Crystal & Space group & System & Functional & Remark & Result \\
\hline
InTe (indium telluride) & P63/mmc, hexagonal & - & r2SCAN and r2SCAN+rVV10 & - & highest polar LO phonon frequency 167 cm⁻¹ \\
In2AlAsSe3 & Cm & - & HSE06 & - & ε_inf 7.03; index of refraction (n) 2.65; birefringence 0.073; R (below Eg) 0.205; electronic polarisability 30.4 Å³ per formula unit \\
SnAsO4F & Pnma, orthorhombic & - & r2SCAN & - & average phonon frequency of the Sn atoms 214 cm⁻¹; average phonon frequency of the As atoms 339 cm⁻¹; average phonon frequency of the O atoms 468 cm⁻¹; average phonon frequency of the F atoms 299 cm⁻¹ \\
itsiite (CaBa2Si4B2O14) & - & - & r2SCAN & - & E_form -3.13 eV/atom \\
KIO2F2 & Pca21, orthorhombic & - & r2SCAN & - & elastic stiffness constant C11 38.8 GPa; elastic stiffness constant C12 19.1 GPa; elastic stiffness constant C13 7.5 GPa; elastic stiffness constant C22 34.2 GPa; elastic stiffness constant C23 25.4 GPa; elastic stiffness constant C33 36.7 GPa \\
Cu2SiO3 & Imm2, orthorhombic & negative charge carriers (e⁻) & HSE06+SOC & - & Seebeck coefficient S at T = 900 K and doping concentration 1e+18 cm⁻³ -567 μV/K; Seebeck coefficient S at T = 900 K and doping concentration 1e+19 cm⁻³ -370 μV/K; Seebeck coefficient S at T = 900 K and doping concentration 1e+20 cm⁻³ -184 μV/K \\
NaGaCl4 (sodium gallium chloride) & P212121, orthorhombic & - & r2SCAN and r2SCAN+rVV10 & signs depend on the cell's orientation & Pockels coefficient r41 -0.40 pm/V; Pockels coefficient r63 0.37 pm/V; Pockels coefficient r52 0.15 pm/V \\
Zr6CoAs2 (zirconium cobalt arsenide) & P-62m, hexagonal & - & r2SCAN & - & average self-force constant of Zr 144 N/m; average self-force constant of Co 98 N/m; average self-force constant of As 136 N/m \\
Mn-Sn compound MnSn2 & I4/mcm, tetragonal & evaluated at temperature T = 300 K & r2SCAN & - & frequency at which the normalised accumulated lattice thermal conductivity reaches 50% 42 cm⁻¹; frequency at which the normalised accumulated lattice thermal conductivity reaches 90% 105 cm⁻¹ \\
In4B6O15 & R3, rhombohedral & p-type carriers & r2SCAN+SOC & - & Seebeck coefficient S at T = 900 K and doping concentration 1e+18 cm⁻³ 757 μV/K; Seebeck coefficient S at T = 900 K and doping concentration 1e+19 cm⁻³ 559 μV/K; Seebeck coefficient S at T = 900 K and doping concentration 1e+20 cm⁻³ 360 μV/K; Seebeck coefficient S at T = 900 K and doping concentration 1e+21 cm⁻³ 156 μV/K \\
MgMnGa2O6 (magnesium manganese gallium oxide) & R3, rhombohedral & evaluated at temperature T = 300 K & r2SCAN+U & - & force from third-order IFCs as % of that from second-order IFCs at classical thermal displacements 13; four-phonon share of heat-carrying phonon scattering in per cent 4; percentage of κ_lat carried by phonon coherences 3 \\
Sc3Zn3N (scandium zinc nitride) & Fd-3m, cubic & - & r2SCAN & - & plasma energy ħω_p 1.6 eV; root mean square electron velocity on the Fermi surface 0.20 ×10⁶ m/s; N(EF) for both spins 0.41 per eV per atom; electron–phonon coupling constant λ 0.27; λtr 0.29; λtr-weighted median phonon energy 24 meV \\